Computed values

r²SCAN + T-matrix predicts that W_i in zincblende Ge0.5Si0.5 (ordered structure, neutral charge state) (remark: not checked against measurements; the real, disordered material conducts heat much less well) has a frequency of the lowest phonon-scattering resonance, sharp or broad, determined from scattering phase shifts of 4.4 THz.

DFT (PBEsol) predicts that O on N's site next to Si on B's site in h-BN in P63/mmc (at the measured lattice, charge -2, C1 symmetry, atom: the defect's O, with 2 B as neighbours) has a largest wavenumber from the one-atom partial Hessian (rest of the lattice frozen) of 850 cm⁻¹.

ωB97M-V/C-PCM//B3LYP-D4 predicts that HF-induced splitting of Si(OH)2F-OSiH3 (SiO2 model cluster) at its Si–O bond under aqueous conditions (2 extra explicit H2O, [etchant] = 1 M, associative pathway) (remark: this method missed its lab check) has a Gibbs free energy of the reactant complex relative to the separated reactants at 25 °C of 23.7 kJ mol⁻¹, a free energy of TS1 with respect to the isolated reactants at 25 °C (Si–F formation with 2 H transfers) of 56.6 kJ mol⁻¹, a relative Gibbs energy of intermediate 1 (adduct, 25 °C, separated reactants = 0) of 41.9 kJ mol⁻¹, a Gibbs free energy change from the isolated reactants to the second transition state (hydrogen transfer) at 25 °C of 42.4 kJ mol⁻¹, a second-intermediate free energy referenced to the free reactants (adduct, 25 °C) of 38.5 kJ mol⁻¹ and a free energy of the third transition state (Si-O bond breaking) with respect to the isolated reactants at 25 °C of 39.5 kJ mol⁻¹.

HSE06-D3(BJ)//r²SCAN+rVV10 predicts that the etch step (*N)(*O)2Si(OH) + H2O(g) + H2O(g) → (*N)(*O)Si(OH)2 + *OH + H2O(g) (H2O breaking the Si-O back bond, with a second H2O as the proton's relay) on amorphous Si2N2O with 1.7 NH2, 3.4 OH and 3.4 NH per nm² (at the Si that starts bonded to O at 1.62, O at 1.63, O at 1.63 and N at 1.71 Å, whose 1.63 Å bond breaks, 1.18 nm² cell) (remark: r2SCAN+rVV10 missed its lab check on barriers; its edge-sharing tetrahedra may be unusually reactive; one patch of a glass that a learned potential made; one site of one small amorphous model; the surface is metastable, as it has a lower form) has an Ea (from the adsorbed state) of 1.17 eV, a TS energy relative to isolated reactants of -0.31 eV and an Ea,rev (from adsorbed products) of 0.56 eV.